Simulation summary

| Compound | System | Method | Remark | Result |
|---|---|---|---|---|
| a-In–Ga–Zn–O with cation ratio In:Ga:Zn = 2:3:1 | O atom (bonded to 2 In and 1 Zn at 1.90 to 2.23 Å), defect-free quenched configuration #5 | r2SCAN | such values missed their lab check; a learned potential made the glass; the sign means little, as η is near 1 | quadrupole coupling C_Q of ¹⁷O 0.90 MHz; field-gradient asymmetry η 0.93 |
| a-In–Ga–Zn–O with cation ratio In:Ga:Zn = 10:1:1 | O atom (bonded to 2 In and 1 Ga; 3.73 Å from the defect) at interstitial H (charge +1; as a hydroxyl; nearest metals In at 2.6 Å, In at 2.6 Å, Zn at 2.7 Å, In at 2.8 Å and In at 3.3 Å) | HSE06 on r2SCAN geometries | such values missed their lab check; a learned potential made the glass | quadrupole coupling C_Q of ¹⁷O 4.26 MHz |
| amorphous oxide of In and Zn in the atomic ratio 1:5 | O atom (of a hydroxyl; neighbours Zn at 1.99 Å (which has 4 O), Zn at 2.15 Å (4 O), Zn at 2.18 Å (5 O); H at 0.997 Å; 1.0 Å from the defect) at interstitial H (charge +1; as a hydroxyl; nearest metals Zn at 2.2 Å, Zn at 2.4 Å, Zn at 2.6 Å, Zn at 2.7 Å and In at 2.8 Å) | LAK on r2SCAN geometries | such values missed their lab check; a learned potential made the glass | quadrupole coupling C_Q of ¹⁷O -4.11 MHz; field-gradient asymmetry η 0.28 |
| amorphous Ga-Zn oxide (Ga:Zn = 2:1) | O atom (bonded to 3 Ga; 3.63 Å from the defect) at interstitial H (charge +1; as a hydroxyl; nearest metals Ga at 2.4 Å, Ga at 2.6 Å, Zn at 2.6 Å, Ga at 2.6 Å and Zn at 3.2 Å) | r2SCAN | such values missed their lab check; a learned potential made the glass; the sign means little, as η is near 1 | quadrupole coupling C_Q of ¹⁷O -4.61 MHz; field-gradient asymmetry η 0.95 |
| amorphous oxide of In and Zn in the atomic ratio 2:1 | O atom (bonded to 3 In; 2.98 Å from the defect) at interstitial H (charge -1; as H on metal; nearest metals Zn at 1.7 Å, In at 2.0 Å, Zn at 2.5 Å, In at 3.1 Å and In at 3.3 Å) | LAK on r2SCAN geometries | such values missed their lab check; a learned potential made the glass; usually not the lowest form at this charge; includes a lasting rearrangement of the glass | quadrupole coupling C_Q of ¹⁷O 3.19 MHz |
| amorphous Ga-Zn oxide (Ga:Zn = 5:1) | O atom (bonded to 3 Ga at 1.85 to 2.02 Å), defect-free, quenched sample 8 | r2SCAN | such values missed their lab check; a learned potential made the glass | quadrupole coupling C_Q of ¹⁷O 4.61 MHz; field-gradient asymmetry η 0.51 |
| amorphous oxide of In and Ga in the atomic ratio 1:2 | O atom (bonded to 1 In and 2 Ga; 3.34 Å from the defect) at an O vacancy holding one H (charge +1; as H on metal; the missing O was bonded to 1 In and 2 Ga; nearest metals Ga at 1.9 Å, In at 2.3 Å, Ga at 2.5 Å, Ga at 2.8 Å and Ga at 3.5 Å) | r2SCAN | such values missed their lab check; a learned potential made the glass; the sign means little, as η is near 1 | quadrupole coupling C_Q of ¹⁷O 5.24 MHz; field-gradient asymmetry η 0.90 |
| a-Ga₂O₃ | O atom (bonded to 2 Ga; 3.96 Å from the defect) at interstitial H (charge +1; as a hydroxyl; nearest metals Ga at 2.5 Å, Ga at 2.5 Å, Ga at 2.8 Å, Ga at 2.9 Å and Ga at 3.2 Å) | HSE06 on r2SCAN geometries | such values missed their lab check; a learned potential made the glass; includes a lasting rearrangement of the glass; the sign means little, as η is near 1 | quadrupole coupling C_Q of ¹⁷O -5.77 MHz |
| a-In–Ga–Zn–O with cation ratio In:Ga:Zn = 1:4:1 | O atom (bonded to 2 Ga and 1 Zn at 1.82 to 2.02 Å), defect-free quenched configuration #6 | r2SCAN | such values missed their lab check; a learned potential made the glass | quadrupole coupling C_Q of ¹⁷O 4.91 MHz; field-gradient asymmetry η 0.32 |
| a-In–Ga–Zn–O with cation ratio In:Ga:Zn = 3:1:1 | O atom (bonded to 3 In and 1 Zn; 3.02 Å from the defect) at an O vacancy (charge 0; the missing O was bonded to 3 In and 1 Zn; nearest metals In at 2.0 Å, In at 2.1 Å, Zn at 2.5 Å, In at 2.7 Å and Zn at 2.9 Å) | r2SCAN | such values missed their lab check; a learned potential made the glass; it may ionize in a larger cell | quadrupole coupling C_Q of ¹⁷O 2.65 MHz; field-gradient asymmetry η 0.34 |
| amorphous oxide of In and Ga in the atomic ratio 2:1 | O atom (bonded to 1 In and 2 Ga; 2.51 Å from the defect) at an O vacancy (charge +2; the missing O was bonded to 3 In and 1 Ga; nearest metals In at 2.3 Å, Ga at 2.4 Å, In at 2.5 Å, In at 3.2 Å and Ga at 3.5 Å) | HSE06 on r2SCAN geometries | such values missed their lab check; a learned potential made the glass | quadrupole coupling C_Q of ¹⁷O 5.37 MHz |
| a-In–Ga–Zn–O with cation ratio In:Ga:Zn = 4:1:1 | O atom (neighbours In at 2.09 Å (which has 4 O), In at 2.14 Å (5 O), In at 2.19 Å (5 O), In at 2.29 Å (6 O); 2.28 Å from the defect) at an O vacancy (charge +2; the missing O was bonded to 4 In; nearest metals In at 2.2 Å, In at 2.4 Å, In at 2.5 Å, In at 2.7 Å and In at 3.6 Å) | LAK on r2SCAN geometries | such values missed their lab check; a learned potential made the glass; the sign means little, as η is near 1 | quadrupole coupling C_Q of ¹⁷O 1.96 MHz; field-gradient asymmetry η 0.96 |